Ti$_3$TaNbRu$_5$ (space group Pm, No. 6) was studied in AM05+SOC (remark: doubtful: it includes the strain energy of another functional's geometry), where its energy of mixing from Ti3Nb2Ru5 and Ti3Ta2Ru5 in the P2/m structure equals 0.262 meV/atom.